DFT results

## BN (space group F-43m), Si on B's site next to a vacancy of B, charge +1, Cs symmetry
HSE06 at r²SCAN's lattice results
remark: the ground state's spin is unsure
interatomic distance d_Si–N from the defect Si, averaged over 4 adjacent N atoms: 1.684 angstrom